Calculated properties

r2SCAN predicts that ScMoFe in Imma, No. 74 has a magnetic moment of 0.00 μB per atom. r2SCAN+U predicts that Zn2CrTa2O8 in C2/c has a magnetic moment of 0.00 μB per atom. r2SCAN+rVV10 gives Pb2PuI6 in C2/m a magnetic moment of 0.67 μB per atom. r2SCAN+U predicts that RbNaPuF6 in P-31c, No. 163 has a magnetic moment of 0.44 μB per atom. r2SCAN+U gives CdFeNpO6 in P42nm a magnetic moment of 0.00 μB per atom. r2SCAN+U gives CaVF4 in I41md a magnetic moment of 0.50 μB per atom. r2SCAN+rVV10 predicts that Cs2AgPuI6 in C2/m, No. 12 has a magnetic moment of 0.50 μB per atom. r2SCAN+U predicts that Tl3SrNi2F9 in P-3m1 has a magnetic moment of 0.00 μB per atom. r2SCAN predicts that LiEu2Fe2N3 in C2/c, No. 15 has a magnetic moment of 1.75 μB per atom. r2SCAN predicts that Rb2Pa(BO3)2 in R-3m, No. 166 has a magnetic moment of 0.00 μB per atom. r2SCAN+U+rVV10 gives C12H18Fe3N4O18 in P-1, No. 2 a magnetic moment of 0.07 μB per atom. r2SCAN+rVV10 gives CaPu2Br6 in C2/m, No. 12 a magnetic moment of 1.33 μB per atom.